Task: estimate the TM result for Al$_2$IrCr (Fm$\bar{3}$m).
Answer: mean density of states in a window of roughly ±0.4 eV centred on E$_F$ 0.652 states/eV per atom, spin polarisation in the vicinity of the Fermi level -55.27 % and maximum local spin moment 2.795 μB

Q: What does DFT (r2SCAN) give for a neutral Mg vacancy in MgY3Ag4 (P4/mmm) (32-atom cell)?
A: The average outward displacement of the defect's nearest neighbors is 0.123 Å and the maximum change in position of a host atom is 0.126 Å.

Q: What does r2SCAN+SOC give for N$_\text{C}$ (next to 4 Si) in TiSi$_4$C$_5$ (Imm2) (1-in-25 replacement) (remark: doubtful: it includes the strain energy of another functional's geometry)?
A: The substitution energy E$_{sub}$ is -0.84 eV.

Task: estimate the DFT (r2SCAN) result for a Zn$_2$Cu$_2$Au$_2$Pd(001) slab (C2/m) (6.3-Å-thick slab).
Answer: surface energy 1.39 J/m^2

Q: What does DFT (r2SCAN) give for a B2 neptunium monotelluride(110) slab (7.8-Å-thick slab)?
A: The mean density of states in a window of roughly ±0.2 eV centred on E$_F$ is 1.091 states/eV per atom, the spin polarisation in the vicinity of the Fermi level is 75.45 % and the maximum local spin moment is 4.430 μB.

Task: estimate the DFT (PBEsol) result for Pb substituting for In (site 2 of 3) in In2S3 (I41/amd) (1 in 16).
Answer: substitution energy E$_{sub}$ 1.25 eV

Q: What does DFT (r2SCAN) give for a Ni$_5$Pt$_6$Si(010) slab (Cmmm) (17.3-Å-thick slab)?
A: The maximum local spin moment is 1.090 μB.

Q: What does DFT (LDA) give for F$_\text{S}$ in NiAs-type titanium monosulfide (1-in-18 replacement)?
A: The mean density of states in a window of roughly ±0.4 eV centred on E$_F$ is 0.716 states/eV per atom.

Q: What does DFT (r2SCAN) give for Ti$_\text{W}$ (site 4 of 4) in W$_7$Nb (P4/mmm) (1-in-28 replacement)?
A: The lattice parameter a is 4.499 Å, the lattice parameter c is 6.365 Å, the ⟨d⟩ from the doped site to its 8 NNs is 2.767 Å and the relative variation of the volume per atom is -0.090 %.

Q: What does DFT (r2SCAN) give for CuFe$_2$Zr$_3$ (P4/mmm)?
A: The mean density of states in a window of roughly ±0.4 eV centred on E$_F$ is 0.657 states/eV per atom.

Q: What does DFT (r2SCAN) give for neutral O$_\text{i}$ in Al$_7$Ti (Fm$\bar{3}$m) (32-atom supercell)?
A: The mean density of states in a window of roughly ±0.4 eV centred on E$_F$ is 0.504 states/eV per atom.

Q: What does PET-OMAD-S (machine-learned potential) give for Ge$_\text{In}$ in InAgYCa (F$\bar{4}$3m) (1-in-8 replacement)?
A: The substitution energy E$_{sub}$ is -0.71 eV.

Q: What does DFT (r2SCAN) give for a neutral Cu interstitial in Cu2ZnI4 (I-42m) (35-atom cell)?
A: The maximum change in position of a host atom is 1.131 Å.

Q: What does optB88-vdW give for an Al$_3$NiCoRh(11$\bar{2}$0) slab (P3m1) (6.1-Å-thick slab) (remark: doubtful: it includes the strain energy of another functional's geometry)?
A: The surface energy is 1.83 J/m^2.

Task: estimate the hybrid DFT (HSE06) result for a neutral I vacancy in Mn2Cl2BrI (Cm) (24-atom cell, from the pure elements) (remark: doubtful: it includes the strain energy of another functional's geometry).
Answer: formation energy 2.94 eV

Q: What does HSE06+D3(BJ) give for a 2D form of SnVSe$_4$ (C2/m) (2 layers thick)?
A: The calculated energy gap is 0.00 eV.

Q: What does DFT (PBEsol) give for AlCaAsO (P6$_3$mc)?
A: The bulk modulus K is 72 GPa.

Q: What does DFT (PBEsol) give for a Co$_2$CaAs$_2$(100) slab (P4/nmm) (4.0-Å-thick slab)?
A: The mean density of states in a window of roughly ±0.2 eV centred on E$_F$ is 0.908 states/eV per atom, the spin polarisation in the vicinity of the Fermi level is -34.80 % and the maximum local spin moment is 1.098 μB.

Task: estimate the PET-OMAD-S (machine-learned potential) result for Ga$_8$PGeAs$_5$Sb (P1) (dopants on mutually distant sites).
Answer: energy of the pair relative to the two isolated defects 0.077 eV

Q: What does r2SCAN+SOC give for a neutral Ta vacancy in HfTaB4 (P6/mmm) (54-atom cell)?
A: The mean density of states in a window of roughly ±0.4 eV centred on E$_F$ is 0.168 states/eV per atom.

Task: estimate the r2SCAN+D3(BJ)-ATM result for neutral V$_\text{Zn}$ (site 2 of 2) in Zn$_2$Sn$_3$MgO$_6$ (Cm) (24-site supercell, all Δμ = 0 relative to the elemental phases).
Answer: formation energy 4.50 eV

Task: estimate the DFT (r2SCAN) result for neutral V$_\text{Cu}$ (5-fold site) in Cu$_2$La$_2$P$_3$ (P$\bar{1}$) (28-site supercell, all Δμ = 0 relative to the elemental phases).
Answer: formation energy 1.22 eV

Task: estimate the rVV10 result for a sheet of ZrPt2S2Se4 (Cm) (2 layers).
Answer: harmonic mean of the directional hole effective masses 5.729 m₀

Task: estimate the DFT (PBEsol) result for Co$_3$Sc$_6$As$_2$P (C2).
Answer: enthalpy of formation -0.89 eV/atom

Task: estimate the AM05 result for an In$_2$Hf(010) slab (Cmmm) (6.7-Å-thick slab) (remark: doubtful: it includes the strain energy of another functional's geometry).
Answer: surface energy 1.39 J/m^2

Task: estimate the r2SCAN+D4 result for Ga$_2$Te$_2$BrI (Cm).
Answer: calculated largest spacing between adjacent energy levels near the Fermi level 1.234 eV and calculated occupied-unoccupied gap 1.234 eV

Task: estimate the PBEsol+DMFT result for neutral Vac$_\text{S}$ (site 2 of 3) in V$_2$Mo$_2$S$_3$Te$_5$ (P3m1) (36-atom supercell).
Answer: maximum dynamically screened moment of a d shell in the paramagnetic state 1.213 μB and maximum equal-time d-shell moment 2.141 μB

Task: estimate the PET-OMat-S (machine-learned potential) result for Ag6Cu (Immm).
Answer: bulk modulus K 91 GPa

Q: What does PET-OMAD-S (machine-learned potential) give for SnInCdSr$_4$Si (Cm)?
A: The VRH shear modulus G is 19.09 GPa, the E$_{Hill}$ is 47.64 GPa, the highest zone-center phonon frequency of the computed cell is 229.6 cm⁻¹, the energy of mixing ΔE$_{mix}$ (reference states: Sr$_4$CdInSi$_2$ and Sr$_4$CdInSn$_2$, both in space group Pmm2) is 7.017 meV atom⁻¹, the ν$_{VRH}$ is 0.248 and the polycrystalline P-wave velocity is 3.498 km s⁻¹.

Task: estimate the MACE-MPA-0 (machine-learned potential) result for Ti$_{12}$C$_3$ON$_2$ (Cmm2).
Answer: Debye temperature Θ$_D$ from the average sound velocity 660.8 K

Task: estimate the DFT (r2SCAN) result for In$_\text{Sn}$ in SnFe$_3$C (Pm$\bar{3}$m) (1-in-8 replacement) (remark: doubtful).
Answer: total magnetic moment per cell 46.74 μB

Q: What does DFT (r2SCAN) give for an AlZnAsS(11$\bar{2}$0) slab (R3m) (5.9-Å-thick slab)?
A: The calculated smallest direct gap is 1.494 eV.